| compound | space group | case | theory | remark | result |
|---|---|---|---|---|---|
| Ta2Nb4AsP5 | Cm | - | PET-MAD-S 1.6 (machine-learned potential) | - | formation energy -1.03 eV/atom |
| Pb4S3Se | Cmmm, #65 | - | GGA-PBEsol | doubtful: the gap is so narrow that the bands may be crossed or inverted | calculated smallest direct gap 0.131 eV |
| Ag2FBr | P4/nmm | - | PET-MAD-S 1.6 (machine-learned potential) | - | lowest optical phonon at the zone centre (negative if imaginary) -36.42 cm⁻¹ |
| SnGe3S4 | C2/m, #12 | (001) biaxial strain, ε = -3% | LDA | - | volume 19.2 Å³/atom |
| LaBiFe2O6 | R3, #146 | (11-20) biaxial strain, ε = -3% | GGA-PBE | - | net magnetic moment 0.00 μB/atom |
| HfSn2S5Se | P3m1, #156 | - | PBE+D3(BJ) | - | hole mass (harmonic mean over directions) 0.573 m_e |
| Hg2Zn5S6Te | R3m, #160 | (0001) biaxial strain, ε = +1% | SevenNet-l3i5 (machine-learned potential) | - | energy relative to the unstrained cell 1.375 meV/atom; mean in-plane stress, positive in tension 0.932 GPa |
| MgZn7O8 | C2/m, #12 | - | GGA-PBEsol | - | calculated band gap 1.11 eV |